Within r2SCAN with semicore states, an O atom (bonded to 2 In and 1 Ga at 1.88 to 2.16 Å) in amorphous InGaZnO4 (defect-free, quenched sample 5) (remark: such values missed their lab check; a learned potential made the glass) is found to have a ¹⁷O quadrupole coupling constant (C_Q) of 4.39 MHz.